the gas-phase ion-pair formation e⁻ + ZnMe(NHMe) → Zn(NHMe)⁺ + CH3⁻ + e⁻ was studied in B2GP-PLYP-D3(BJ)//ωB97X-D3(BJ) (remark: not checked against measurements; a ground state's spin is unsure), where its thermochemical threshold energy at 0 K equals 10.86 eV.
the reaction SF<sub>3</sub>Br(g) + e⁻ → SF<sub>3</sub>⁺(g) + Br⁻(g) + e⁻ was studied in ωB97M-V//ωB97X-D3(BJ) (remark: not checked against measurements), where its thermochemical threshold energy at 0 K equals 6.78 eV.
the gas-phase dissociative ionization e⁻ + iPr → C3H6⁺ + H + 2 e⁻ (parent molecule: isopropyl radical) was studied in PBE0-D3(BJ)//ωB97X-D3(BJ) (remark: not checked against measurements), where its thermochemical threshold energy at 0 K equals 11.04 eV.
the gas-phase dissociative electron attachment e⁻ + Ru(MeCp) → Ru + MeCp⁻ was studied in CCSD(T)//ωB97X-D3(BJ) (remark: not checked against measurements; some of this molecule's thresholds have a large triples correction; an atom's spin-orbit lowering may be too small), where its thermochemical threshold energy at 0 K equals 1.75 eV.
Within r2SCAN-D4//ωB97X-D3(BJ), the gas-phase ion-pair formation e⁻ + Pd(hfac) → Pd⁺ + hfac⁻ + e⁻ (hfac: hexafluoroacetylacetonato) (remark: not checked against measurements) is found to have a thermochemical threshold energy at 0 K of 7.71 eV.
Within CCSD(T)//ωB97X-D3(BJ), the GaO⁺ + H + 2e⁻ channel in electron ionization of gaseous Ga(O)H (remark: not checked against measurements) is found to have a thermochemical threshold energy at 0 K of 13.12 eV.
Within ωB97M-V//ωB97X-D3(BJ), the gas-phase dissociative ionization e⁻ + NiCp(OH) → NiCp + OH⁺ + 2 e⁻ (remark: not checked against measurements) is found to have a thermochemical threshold energy at 0 K of 16.92 eV.
the gas-phase electron-impact dissociative ionization SeH(SH) + e⁻ → H⁺ + Se(SH) + 2e⁻ was studied in B2GP-PLYP-D3(BJ)//ωB97X-D3(BJ) (remark: not checked against measurements), where its thermochemical threshold energy at 0 K equals 16.32 eV.
the gas-phase dissociative electron attachment e⁻ + SiBr(OMe)3 → Si(OMe)3 + Br⁻ was studied in B2GP-PLYP-D3(BJ)//ωB97X-D3(BJ) (remark: not checked against measurements), where its thermochemical threshold energy at 0 K equals 1.15 eV.
Within ωB97M-V//ωB97X-D3(BJ), the gas-phase ion-pair formation e⁻ + Zr(iPr)Cl3 → ZrCl3⁻ + iPr⁺ + e⁻ (remark: not checked against measurements; a ground state's spin is unsure) is found to have a thermochemical threshold energy at 0 K of 8.47 eV.
Within ωB97M-V//ωB97X-D3(BJ), the gas-phase electron-impact dissociative ionization CHF<sub>2</sub>CHF + e⁻ → H⁺ + C<sub>2</sub>HF<sub>3</sub> + 2e⁻ (parent molecule: 1,2,2-trifluoroethyl radical) (remark: not checked against measurements) is found to have a thermochemical threshold energy at 0 K of 15.27 eV.
the gas-phase electron-impact dissociative ionization HCO + e⁻ → O⁺ + CH + 2e⁻ was studied in PBE0-D3(BJ)//ωB97X-D3(BJ) (remark: not checked against measurements), where its thermochemical threshold energy at 0 K equals 22.21 eV.
the gas-phase dissociative ionization e⁻ + InH2(SiMe3) → InH2⁺ + SiMe3 + 2 e⁻ was studied in ωB97M-V//ωB97X-D3(BJ) (remark: not checked against measurements), where its thermochemical threshold energy at 0 K equals 9.39 eV.
the gas-phase dissociative ionization e⁻ + CH4 → CH3 + H⁺ + 2 e⁻ was studied in B2GP-PLYP-D3(BJ)//ωB97X-D3(BJ) (remark: this method's mean absolute error is over its lab check's limit), where its thermochemical threshold energy at 0 K equals 17.94 eV.
the gas-phase dissociative electron attachment e⁻ + AlMe(NH2)2 → Al(NH2)2 + CH3⁻ was studied in ωB97M-V//ωB97X-D3(BJ) (remark: not checked against measurements), where its thermochemical threshold energy at 0 K equals 3.72 eV.
the gas-phase dissociative ionization e⁻ + InHMeCl → InMeCl + H⁺ + 2 e⁻ was studied in B2GP-PLYP-D3(BJ)//ωB97X-D3(BJ) (remark: not checked against measurements), where its thermochemical threshold energy at 0 K equals 16.35 eV.
Within PBE0-D3(BJ)//ωB97X-D3(BJ), the gas-phase ion-pair formation e⁻ + GaH(NH2) → GaH⁺ + NH2⁻ + e⁻ (remark: not checked against measurements) is found to have a thermochemical threshold energy at 0 K of 10.01 eV.
the reaction TeOF<sub>2</sub>(g) + e⁻ → TeF<sub>2</sub>⁺(g) + O⁻(g) + e⁻ was studied in PBE0-D3(BJ)//ωB97X-D3(BJ) (remark: not checked against measurements), where its thermochemical threshold energy at 0 K equals 12.08 eV.
Within ωB97M-V//ωB97X-D3(BJ), the gas-phase dissociative ionization e⁻ + GaMe2Br → GaMeBr⁺ + CH3 + 2 e⁻ (remark: not checked against measurements) is found to have a thermochemical threshold energy at 0 K of 10.02 eV.
the gas-phase ion-pair formation e⁻ + MoCp2Br → MoCpBr⁺ + Cp⁻ + e⁻ was studied in PBE0-D3(BJ)//ωB97X-D3(BJ) (remark: not checked against measurements), where its thermochemical threshold energy at 0 K equals 8.30 eV.
Within r2SCAN-D4//ωB97X-D3(BJ), the InBr⁺ + F + 2e⁻ channel in electron ionization of gaseous InFBr (remark: not checked against measurements) is found to have a thermochemical threshold energy at 0 K of 12.11 eV.
Within CCSD(T)//ωB97X-D3(BJ), the gas-phase dissociative electron attachment e⁻ + InMe(NEtMe) → InMe⁻ + NEtMe (remark: not checked against measurements) is found to have a thermochemical threshold energy at 0 K of 0.94 eV.
the gas-phase dissociative ionization e⁻ + GeMe2I2 → GeMeI2 + CH3⁺ + 2 e⁻ was studied in B2GP-PLYP-D3(BJ)//ωB97X-D3(BJ) (remark: not checked against measurements), where its thermochemical threshold energy at 0 K equals 12.92 eV.
Within r2SCAN-D4//ωB97X-D3(BJ), the gas-phase dissociative electron attachment e⁻ + Si(NEtMe)(OMe)2 → Si(NEtMe)(OMe) + OCH3⁻ (remark: not checked against measurements) is found to have a thermochemical threshold energy at 0 K of 1.42 eV.
Within r2SCAN-D4//ωB97X-D3(BJ), the gas-phase dissociative ionization e⁻ + MoCl(NCMe)2 → Mo(NCMe)2 + Cl⁺ + 2 e⁻ (NCMe: acetonitrile) (remark: not checked against measurements; an electronic state is unsure) is found to have a thermochemical threshold energy at 0 K of 17.49 eV.
the gas-phase dissociative ionization e⁻ + SiH2Ph → SiH2 + Ph⁺ + 2 e⁻ was studied in r2SCAN-D4//ωB97X-D3(BJ) (remark: not checked against measurements), where its thermochemical threshold energy at 0 K equals 11.64 eV.
Within r2SCAN-D4//ωB97X-D3(BJ), the Mn(OH)⁺ + O + 2e⁻ channel in electron ionization of gaseous MnO(OH) (remark: not checked against measurements) is found to have a thermochemical threshold energy at 0 K of 12.01 eV.
the Pt⁺ + OAc⁻ ion-pair channel in electron collisions with gas-phase Pt(OAc) was studied in PBE0-D3(BJ)//ωB97X-D3(BJ) (remark: not checked against measurements; includes a large, rough spin-orbit shift), where its thermochemical threshold energy at 0 K equals 8.81 eV.
the gas-phase dissociative electron attachment e⁻ + Nb(NtBu)H3 → NbH3⁻ + NtBu was studied in r2SCAN-D4//ωB97X-D3(BJ) (remark: not checked against measurements; the double hybrid and the other functionals disagree), where its thermochemical threshold energy at 0 K equals 4.40 eV.
Within ωB97M-V//ωB97X-D3(BJ), the gas-phase dissociative ionization e⁻ + MoCl3(NEt2) → MoCl3⁺ + NEt2 + 2 e⁻ (remark: not checked against measurements) is found to have a thermochemical threshold energy at 0 K of 11.93 eV.
Within PBE0-D3(BJ)//ωB97X-D3(BJ), the gas-phase ion-pair formation e⁻ + GaMe2(dmp) → GaMe(dmp)⁺ + CH3⁻ + e⁻ (dmp: 3-dimethylaminopropyl) (remark: not checked against measurements) is found to have a thermochemical threshold energy at 0 K of 7.97 eV.
Within r2SCAN-D4//ωB97X-D3(BJ), the gas-phase ion-pair formation e⁻ + PMe → P⁻ + CH3⁺ + e⁻ (remark: not checked against measurements) is found to have a thermochemical threshold energy at 0 K of 12.06 eV.